DFT-PBEsol run on InScSe2 (R-3m, #166), In_Sc (q = 0) defect, 28-atom cell finished: calculated gap between filled and empty levels = 0.000 eV
DFT-PBEsol run on D019 Fe3Ga (P63/mmc, #194), Pt_Ga defect, 1 in 6 finished: lattice constant a = 5.091 Å, lattice constant c = 4.102 Å, mean distance from the doped site to its 12 nearest neighbours = 2.567 Å, change in volume per atom = -0.250 %
vdW-DF3-opt2 run on Al2O7Si2 (C2/m, #12) finished: mean electron effective mass = 0.42 electron masses
DFT-r2SCAN run on ZrNbV4 (F-43m), Mn substituting for V, 1 in 16 finished: substitution energy = -0.7 eV
DFT-HSE06 run on Rh2O3(II)-type Fe2O3 (Pbcn, #60), C_O defect (site 1 of 2), 1 in 24 finished: largest spin moment on one atom = 4.145 μB
DFT-r2SCAN run on PdCuZnAl (F-43m) finished: density of states within about 0.2 eV of the Fermi level = 0.263 states/eV per atom, mean Fermi velocity = 12.10 10⁵ m/s
DFT-PBEsol run on tetragonal O3W (P4/nmm, #129), La_W defect, 1 in 8 finished: net spin moment of the cell = 3 μB, largest spin moment on one atom = 0.840 μB
rev-vdW-DF2 run on ordered In0.5Ga0.5S (P63mc, #186), two-dimensional crystal, 2 layers finished: cleavage energy = 0.3 J/m²